Crystal, Symmetry, Method, Bulk modulus [GPa], lab value
A7 Sb, -, r2SCAN, 34, bulk modulus = 38.3 GPa (measurement temperature between 1 and 300 K)
Gd15LuBi16O48 (gadolinium lutetium bismuth oxide), R3, r2SCAN, 76, -
NaSbSe2, R-3m, r2SCAN+rVV10, 42, -
TaO, Pm-3m, r2SCAN, 283, -
Ba3ZnGe2 (barium zinc germanide), Pnma, r2SCAN+rVV10, 28, -
SrAgGe2 (strontium silver germanide), Pnma, r2SCAN, 58, -
half-Heusler LiInGe, F-43m, r2SCAN+rVV10, 52, -
Ni3P2, C2/m, r2SCAN, 180, -
HfTi2N2 (hafnium titanium nitride), Immm, PBEsol, 214, -
intermetallic Nb6InAl, Pm-3, r2SCAN, 163, -
La11V4O26 (lanthanum vanadium oxide), P-1, r2SCAN+U, 94, -
Cu2HgSiSe2S2, C2, r2SCAN+rVV10, 77, -
Nb2SiTe4, P-1, r2SCAN+D4, 37, -
Sm2CoC (samarium cobalt carbide), Immm, r2SCAN, 58, -
intermetallic Sr5Sn2Bi, I4/mcm, r2SCAN, 30, -
Na2Y2B2TeO10, P2_1/c, r2SCAN+rVV10, 108, -